Computed values

a-In–Ga–Zn–O with cation ratio In:Ga:Zn = 2:3:1, O atom (neighbours Ga at 1.80 Å (which has 4 O), Ga at 1.85 Å (4 O), In at 2.28 Å (5 O); 3.38 Å from the defect) at an O vacancy (charge +2; the missing O was bonded to 1 In and 2 Ga; nearest metals Ga at 2.4 Å, In at 2.5 Å, Ga at 3.4 Å, In at 3.4 Å and Ga at 3.4 Å) by r²SCAN (remark: such values missed their lab check; a learned potential made the glass; includes a lasting rearrangement of the glass) => quadrupole coupling C_Q of ¹⁷O 3.48 MHz, field-gradient asymmetry η 0.14
gaseous Mo(CH3)3Cl by ωB97M-V//ωB97X-D3(BJ) => ground-state spin multiplicity 3
dissociation of adsorbed CHCHCC into adsorbed C₂H₂ and C2 on the Al-terminated Ni₂Al₃(10-11) surface by r2SCAN+rVV10//rev-vdW-DF2 (remark: not checked against measurements) => reaction energy (each species adsorbed separately) 0.31 eV
reaction NH₃* + F* → NH₂* + HF* on Ru(0001) precovered with 11.8 F per nm², in-plane cell area 1.02 nm² by harmonic transition-state theory on rev-vdW-DF2 (remark: this method missed its lab check on clean surfaces' barriers) => log10 of the forward rate constant in s⁻¹ (200 °C, per site at unit coverages) -3.4, log10 of the forward rate constant in s⁻¹ (300 °C, per site at unit coverages) -0.6, log10 of the forward rate constant in s⁻¹ (400 °C, per site at unit coverages) 1.4